NpPd2Ge2 (I4/mmm) was studied in optB86b-vdW, where its net magnetization equals 0.76 μ_B/atom.
ScPt5In2 (I4/mmm) ((001) biaxial strain, ε = -1.5%) was studied in PET-OMAD-S (machine-learned potential), where its strain energy per atom equals 5.049 meV/atom and its mean in-plane stress σ_∥ (positive = tensile) equals -3.463 GPa.
Y4Hf3Zr3O18 (Cm) (at a pressure of 2.5 GPa) was studied in r2SCAN meta-GGA, where its maximum first-shell bond length around oxygen equals 2.377 Å and its ΔV/V equals -1.398 %.
TiPt2S3Se3 (P3m1) was studied in PBEsol+DMFT, where its largest screened d-shell local moment in the paramagnetic phase equals 0.037 μB, its max. d-shell μ_inst equals 1.465 μB and its quasiparticle mass enhancement 1/Z equals 1.096.
Within GGA-PBEsol, TiNbMo5 (Fmm2) (uniaxial [010] strain of -1%) is found to have a V/N of 15.6 A^3/atom.
MAX-phase Mo2GaC (uniaxial [11-20] strain of -0.75%) was studied in TM (remark: doubtful: the cell isn't fully relaxed), where its theoretical band-gap energy equals 0.00 eV. In experiments on unstrained Mo2GaC (MAX phase, P63/mmc), the band gap is 0 eV (a metal, no gap).
BaMoSe3 (P6_3/mmc) (at a pressure of 4 GPa) was studied in DFT-LDA, where its electronic DOS in a window of about ±0.2 eV centered on the Fermi energy equals 0.464 states/eV per atom, its degree of spin polarisation around E_F equals 59.39 % and its largest local magnetic moment (spin contribution) equals 1.294 μB.
TiRhCu2Ni2 (Imm2) was studied in GGA-PBEsol, where its bulk modulus equals 209 GPa.
Al3MoC4 (R-3m) (lattice parameters set to Ti3MoC4 values) was studied in r2SCAN meta-GGA, where its average nearest-neighbor distance equals 2.126 Å and its average of the 6 shortest interatomic distances from the Al site equals 2.169 Å.
Within r2SCAN+SOC, Hf3Ti2S5Se5 (Cm) ((010) biaxial strain, ε = -2%) (remark: doubtful: the gap is so narrow that the bands may be crossed or inverted) is found to have a theoretical band-gap energy of 0.08 eV.
BaIrRhO6 (P312) was studied in LAK (remark: doubtful: the average over energy may be far from the value at the Fermi level itself, and can even change the other way), where its electronic DOS in a window of about ±0.2 eV centered on the Fermi energy equals 0.379 states/eV per atom.
Within r2SCAN meta-GGA, BaAs3 (P2_1/c) (lattice parameters set to BaP3 values) is found to have an onset energy of strong light absorption (abs. coeff. 10/μm) of 1.586 eV, a reflectance at 589 nm of 41.94 %, a n at 589 nm of 4.179, an extinction coefficient κ (λ = 589 nm) of 1.402, a n at 193 nm of 1.687 and an extinction coefficient κ (λ = 193 nm) of 2.495.
Within GGA-PBEsol, KCeRu2O6 (P4/mmm) (remark: doubtful) is found to have a net magnetization of 0.14 μ_B/atom.
Sc2FeRu3C2P2 (Cm) ((100) biaxial strain, ε = -0.8%) was studied in r2SCAN meta-GGA, where its theoretical band-gap energy equals 0.00 eV.
Within SevenNet-0 (machine-learned potential), LaCdIn2Al4 (P4/mmm) (uniaxial [110] strain of +1.5%) is found to have a V/N of 23.7 A^3/atom.
Hf3TiO8 (R-3m) was studied in r2SCAN meta-GGA, where its formation energy per atom equals -3.65 eV atom⁻¹.
Within HSE06@PBE, a sheet of As2Se3 (+2.4% biaxial strain in its plane) is found to have a theoretical E_g (direct) of 1.266 eV.
TiV4Mo (F-43m) was studied in HSEsol, where its electronic DOS in a window of about ±0.2 eV centered on the Fermi energy equals 1.331 states/eV per atom.
Within PET-OMAD-S (machine-learned potential), Ga5AlN3As3 (P3m1) is found to have a V/N of 16.3 A^3/atom.
BaCu2SnGe (I4mm) ((001) biaxial strain, ε = -1.2%) was studied in HSE06 hybrid DFT, where its electronic DOS in a window of about ±0.2 eV centered on the Fermi energy equals 0.315 states/eV per atom, its strain energy per atom equals 1.987 meV/atom and its mean in-plane stress σ_∥ (positive = tensile) equals -1.285 GPa.
C7H4F2Se (P2_1/m) (at a pressure of 1 GPa) was studied in rVV10 (remark: doubtful: the cell isn't fully relaxed; without LO-TO splitting), where its ω_max(Γ) equals 3132 1/cm.
FePb2C6N6 (P-3) was studied in mBEEF (remark: doubtful), where its hole eff. mass (directional harmonic avg.) equals 4.484 m0.
Within DFT-LDA, TaPt7 (Fm-3m) (lattice parameters set to TaIr7 values) is found to have an electronic DOS in a window of about ±0.2 eV centered on the Fermi energy of 0.885 states/eV per atom.
Y4Hf3Si3O18 (Cm) was studied in r2SCAN0, where its theoretical E_g (direct) equals 6.764 eV.